transition-state theory on rev-vdW-DF2//r2SCAN+rVV10 gives the reaction O-SiH(NMe2)2* + H2O → O-SiH(NMe2)(OH)* + HNMe2 (co-reactant's ligand exchange; following O-H* + SiH(NMe2)3 → O-SiH(NMe2)2* + HNMe2; the grafted Si is bonded to one O of the surface) on amorphous SiO2 with 4.1 OH per nm² (1.45 nm² cell) (remark: r2SCAN+rVV10 missed its lab check on barriers; a higher saddle may lie on the way; one patch of a glass that a learned potential made) a log10 of the reaction rate per free site in s⁻¹ from the gas at 1 Torr and 100 °C of 3.1, a log10 of the reaction rate per free site in s⁻¹ from the gas at 1 Torr and 200 °C of 3.1, a log10 of the reaction rate per free site in s⁻¹ from the gas at 1 Torr and 300 °C of 3.1, a log10 of the reaction rate per free site in s⁻¹ from the gas at 1 Torr and 400 °C of 3.1, a log k (base 10, s⁻¹) referenced to the adsorbed state, T = 100 °C of 7.8 and a log k (base 10, s⁻¹) referenced to the adsorbed state, T = 200 °C of 9.0.
transition-state theory on rev-vdW-DF2//r2SCAN+rVV10 gives the ligand transfer F* + BCl3 → Cl* + BFCl2, which hands Cl to a top Hf atom (originally bonded to 6 F) on amorphous HfF4 model (surface unit cell of 1.39 nm²) (remark: r2SCAN+rVV10 missed its lab check on barriers; a lower path may exist; much of the barrier may be the way back from a partly reacted state; one site of one small amorphous model) a log10 of the reaction rate per free site (s⁻¹) from the gas at 1 Torr and 150 °C of 2.5, a log10 of the reaction rate per free site (s⁻¹) from the gas at 1 Torr and 250 °C of 2.2 and a log10 of the reaction rate per free site (s⁻¹) from the gas at 1 Torr and 350 °C of 2.0.
transition-state theory on r2SCAN+rVV10 gives the etch step (*Ge)2(*GeCl)GeCl + HF(g) → (*Ge)2GeClF + *GeHCl (HF breaking the Ge-Ge dimer bond) on Cl/Ge(100)-(2×1) with Cl-Ge-Ge-Cl dimers (1.28 nm² supercell) (remark: this method missed its lab check on barriers) a log10 of the reaction rate per free site in s⁻¹ from the gas phase at 1 Torr and 25 °C of -16.9, a log10 of the reaction rate per free site in s⁻¹ from the gas phase at 1 Torr and 250 °C of -8.3, a log10 of the reaction rate per free site in s⁻¹ from the gas phase at 1 Torr and 600 °C of -3.7, a decadic logarithm of the barrier-crossing rate constant in s⁻¹ from the adsorbed state at 25 °C of -11.4, a decadic logarithm of the barrier-crossing rate constant in s⁻¹ from the adsorbed state at 250 °C of -1.1 and a decadic logarithm of the barrier-crossing rate constant in s⁻¹ from the adsorbed state at 600 °C of 4.4.
transition-state theory on RPBE//r2SCAN+rVV10 predicts that the etch step (*Si)2(*SiCl)SiCl + HCl(g) → (*Si)(*SiCl)SiCl2 + *SiH (HCl breaking the Si-Si back bond; biaxially strained by +2%) on Cl/Si(100)-(2×1) with Cl-Si-Si-Cl dimers (1.23 nm² supercell) (remark: r2SCAN+rVV10 missed its lab check on barriers) has a log10 of the reaction rate per free site in s⁻¹ from the gas phase at 1 Torr and 25 °C of -32.4, a log10 of the reaction rate per free site in s⁻¹ from the gas phase at 1 Torr and 250 °C of -17.3 and a log10 of the reaction rate per free site in s⁻¹ from the gas phase at 1 Torr and 600 °C of -9.2.
transition-state theory on RPBE//r2SCAN+rVV10 predicts that the reaction H2 → H* + H* (dissociative adsorption) on bare Al2O3(0001) (α phase) (surface cell area 1.37 nm²) (remark: r2SCAN+rVV10 missed its lab check on barriers) has a log10 of the reaction rate per free site in s⁻¹ from the gas at 1 Torr and 100 °C of -6.8, a log10 of the reaction rate per free site in s⁻¹ from the gas at 1 Torr and 200 °C of -4.6, a log10 of the reaction rate per free site in s⁻¹ from the gas at 1 Torr and 300 °C of -3.2 and a log10 of the reaction rate per free site in s⁻¹ from the gas at 1 Torr and 400 °C of -2.2.
transition-state theory on rev-vdW-DF2//r2SCAN+rVV10 predicts that the reaction C2H2(g) → C2H2* (addition to dangling bonds; one C atom bonds to each site) at neighbouring atoms of two dimers in one row (bare Ge and bare Ge) on 2×1-reconstructed clean Si(001) (surface cell area 2.36 nm²) (remark: r2SCAN+rVV10 missed its lab check on barriers; a state with two lone dangling bonds may have a lower, spin-polarized form) has a log10 of the reaction rate per free site in s⁻¹ from the gas at 1 Torr and 400 °C of 4.3, a log10 of the reaction rate per free site in s⁻¹ from the gas at 1 Torr and 600 °C of 3.9, a log10 of the reaction rate per free site in s⁻¹ from the gas at 1 Torr and 800 °C of 3.7, a log10 of the reaction rate per free site in s⁻¹ from the gas at 1 Torr and 1000 °C of 3.6, a log k (base 10, s⁻¹) referenced to the adsorbed state, T = 400 °C of 10.6 and a log k (base 10, s⁻¹) referenced to the adsorbed state, T = 600 °C of 10.9.
transition-state theory on ωB97M-V//r2SCAN+rVV10 gives the reaction PH3(g) + H* → PH2* + H2(g) (exchange with a surface group; the two bonds swap partners) at a surface Si atom on H-covered Si(001)-2×1, with one C atom just under the site (2.36 nm² cell) (remark: not checked against measurements) a log10 of the reaction rate per free site in s⁻¹ from the gas at 1 Torr and 400 °C of -13.4, a log10 of the reaction rate per free site in s⁻¹ from the gas at 1 Torr and 600 °C of -9.6, a log10 of the reaction rate per free site in s⁻¹ from the gas at 1 Torr and 800 °C of -7.2, a log10 of the reaction rate per free site in s⁻¹ from the gas at 1 Torr and 1000 °C of -5.5 and a log k (base 10, s⁻¹) referenced to the adsorbed state, T = 400 °C of -5.9.
transition-state theory on HSE06-D3(BJ)//r2SCAN+rVV10 gives the reaction SiHCl3(g) → SiHCl2* + Cl* (dissociative adsorption) at the two atoms of one dimer (bare Si and bare Si) on otherwise H-covered Si(001)-2×1, with one Ga atom just under the site (2.36 nm² cell) (remark: r2SCAN+rVV10 missed its lab check on barriers) a log10 of the reaction rate per free site in s⁻¹ from the gas at 1 Torr and 400 °C of 0.9, a log10 of the reaction rate per free site in s⁻¹ from the gas at 1 Torr and 600 °C of 1.1, a log10 of the reaction rate per free site in s⁻¹ from the gas at 1 Torr and 800 °C of 1.2, a log10 of the reaction rate per free site in s⁻¹ from the gas at 1 Torr and 1000 °C of 1.4, a log k (base 10, s⁻¹) referenced to the adsorbed state, T = 400 °C of 8.1 and a log k (base 10, s⁻¹) referenced to the adsorbed state, T = 600 °C of 9.0.